CoTi2S4 (001) surface in C2/m, monoclinic, 5.1 Å film by LDA (remark: doubtful: it includes the strain energy of another functional's geometry) => surface energy σ 1.77 J/m2
NiCuAl4 (10-10) surface in P-3m1, trigonal, 4.9 Å film by PBEsol => surface energy σ 1.26 J/m2
MgZnSe2 in Pmn21, (100) surface, 6.1 Å film by LDA (remark: doubtful: it includes the strain energy of another functional's geometry) => surface energy σ 0.56 J/m2
Gd2Pd2In (100) surface in P4/mbm, tetragonal, 3.8 Å film by PBEsol+SOC => surface energy σ 1.32 J/m2
ZrNbGa (100) surface in I4/mmm, tetragonal, 9.6 Å film by r2SCAN => surface energy σ 2.26 J/m2
MgAg4Al2 in R-3m, (0001) surface, 13.9 Å film by r²SCAN+rVV10 (remark: doubtful: it includes the strain energy of another functional's geometry) => surface energy σ 0.96 J/m2
LiLa2O3H (010) surface in Immm, orthorhombic, 7.5 Å film by HSE06 => surface energy σ 0.91 J/m2
BaSrF2 (11-20) surface in R-3m, rhombohedral, 6.6 Å film by PBEsol => surface energy σ 0.40 J/m2
La3Rh2PtSn3 in P-62m, (10-10) surface, 19.4 Å film by PBEsol => surface energy σ 1.19 J/m2
NiCu2Sn4 (010) surface in C2/m, monoclinic, 6.2 Å film by PBEsol => surface energy σ 1.00 J/m2
Mg3La3Ir2Au (10-10) surface in P-62m, hexagonal, 19.6 Å film by vdW-DF-cx (remark: doubtful: it includes the strain energy of another functional's geometry) => surface energy σ 1.35 J/m2
Ti2Se3 (010) surface in P21/m, monoclinic, 5.3 Å film by PBEsol => surface energy σ 0.85 J/m2